Simulation summary

r2SCAN run on (100) BaInP surface (Pnma), film thickness 15.2 Å finished: density of states within about 0.2 eV of the Fermi energy = 0.390 states/eV per atom
PBEsol run on Ru5Ni2Al7 (P4/mmm), Co_Ru (next to 8 Al, 2 Ni and 4 Ru), 20% Co-doped finished: unit-cell edge length a = 2.953 angstrom, c-axis length = 20.15 angstrom, ⟨d⟩ from the doped site to its 14 NNs = 2.651 angstrom, relative change in mean atomic volume = -2.054 %
SG4 run on (100) Pb3CdS4 surface (Imm2), film thickness 10.1 Å finished: IP = 4.80 eV
PBEsol run on cubic perovskite BaNbO3 (Pm-3m), Ti_Nb, 25% Ti-doped finished: density of states within about 0.4 eV of the Fermi energy = 0.251 states/eV per atom
HSE06+D3 run on In4Ga2Te3Se3 (Cm), two-dimensional structure, N = 2 layers finished: theoretical band gap = 1.51 eV
r2SCAN run on zinc-blende InAs (F-43m), B substituting for In, 6.25% B finished: unit-cell edge length a = 6.022 angstrom, ⟨d⟩ from the doped site to its 4 NNs = 2.169 angstrom, relative change in mean atomic volume = -4.191 %
r2SCAN run on Sr4Pb4S4Te3Se (R3m) finished: effective mass of electrons = 0.25 m_e
PET-OMat-S (machine-learned potential) run on InGa2S4 (Pm) (remark: doubtful: it includes the strain energy of another functional's geometry) finished: alloy formation enthalpy from the R-3m parent compounds In3S4 and Ga3S4 = 9.497 meV per atom
HSE06 run on BaAl2Se2Te2 (Cccm) finished: atomic volume = 32.9 Å³ per atom
r2SCAN run on Cs2TiF6 (Fm-3m), Ti-site vanadium, 1 out of 4 (remark: doubtful: the run may have ended in a false, metastable or unconverged electronic or spin state) finished: substitution energy E_sub = 3.01 eV
SOGGA run on (100) YFe2GeP surface (I4mm), film thickness 7.7 Å (remark: doubtful) finished: theoretical band gap = 0.00 eV
MS0 run on (11-20) MgBeZnTe3 surface (P3m1), film thickness 10.6 Å finished: theoretical smallest direct gap = 2.601 eV
r2SCAN+D3(BJ) run on AsP3Se6 (Cm) finished: theoretical band gap = 0.55 eV
r2SCAN run on GeSe, Al_Ge in a sheet, 3.7% Al-doped finished: thickness d from the bottommost to the topmost atom = 1.754 angstrom, ⟨d⟩ from the doped site to its 3 NNs = 2.435 angstrom, change in the in-plane area per atom = 0.352 %
HISS run on NbRh5Si (P4/mmm) finished: density of states within about 0.4 eV of the Fermi energy = 0.474 states/eV per atom
GAM run on Ba2SrCaS4 (Cmmm) finished: compression modulus = 44 GPa
PBEsol run on ordered Ti5Ge1.5Si1.5 (P-62m), neutral V_Ti (5-fold site), supercell of 32 atoms finished: density of states within about 0.4 eV of the Fermi energy = 0.725 states/eV per atom
PBEsol run on (110) KTlCl2 surface (Fm-3m), film thickness 10.6 Å finished: surface formation energy = 0.17 J m⁻²
PBEsol run on (100) K2LiScCl6 surface (I4/m), film thickness 10.3 Å finished: surface formation energy = 0.29 J m⁻²
PET-OMat-S (machine-learned potential) run on Sc3Ru2Cu (P4/mmm) finished: compression modulus = 111 GPa
r2SCAN+rVV10 run on Cu2CoTi3S8 (R-3m), As_S (next to 1 Cu and 3 Ti), 1 out of 16 (remark: doubtful: it includes the strain energy of another functional's geometry) finished: substitution energy E_sub = 2.04 eV
r2SCAN run on In6Ga12As3Bi2Sb13 (P31m), middle pair finished: theoretical E_LUMO − E_HOMO = 0.000 eV
HSEsol run on Ti2MoGe2Si4 (C222) finished: density of states within about 0.2 eV of the Fermi energy = 0.231 states/eV per atom
LDA run on (11-20) hexagonal close-packed Ni surface, film thickness 6.1 Å finished: density of states within about 0.2 eV of the Fermi energy = 1.899 states/eV per atom, electron spin polarization in an energy window around EF = -78.93 %, maximum local spin moment = 0.711 μB
HSE06 run on CoGaB2O6 (R-3) finished: theoretical maximum bandgap in the neighbourhood of the Fermi energy = 4.334 eV, theoretical E_LUMO − E_HOMO = 4.334 eV
MACE-MPA-0 (machine-learned potential) run on Ta2VO6 (Cm) finished: G_Hill = 72.02 GPa, Hill-averaged Young's modulus = 189.9 GPa, max. Γ phonon freq. (computed cell) = 812.1 cm^-1, Poisson's ratio (Hill) = 0.318, longitudinal wave speed cL in a polycrystal = 5.886 km/s, polycrystalline shear wave velocity = 3.039 km/s
r2SCAN run on (11-20) NiAs-type ScTe surface, film thickness 14.1 Å finished: density of states within about 0.2 eV of the Fermi energy = 0.740 states/eV per atom
r2SCAN run on Fr2PtH2 (I4/mmm), Co substituting for Pt, 1 in 5 finished: unit-cell edge length a = 4.516 angstrom, c-axis length = 13.64 angstrom, ⟨d⟩ from the doped site to its 2 NNs = 1.601 angstrom, relative change in mean atomic volume = 0.036 %
PBEsol+DMFT run on Co3Ga, (100) film, about 7 Å thick finished: largest long-lived d-shell local moment in the paramagnetic state = 1.417 μB, instantaneous d-shell moment (maximum over sites) = 1.793 μB, ratio of the quasiparticle effective mass to the band mass = 3.131
PBEsol+DMFT run on AgBC4N4 (P-43m), Ni_Ag, 1 out of 4 finished: largest long-lived d-shell local moment in the paramagnetic state = 0.927 μB, instantaneous d-shell moment (maximum over sites) = 1.067 μB
r2SCAN run on YPd7 (Fm-3m), neutral H_i, supercell of 32 atoms (remark: doubtful) finished: density of states within about 0.4 eV of the Fermi energy = 0.969 states/eV per atom
r2SCAN run on CaZnAl, slab model of the (100) surface, roughly 9 angstroms thick, using the ordered phase's crystallographic axes, outermost aluminum atoms replaced by gallium finished: workfunction = 3.67 eV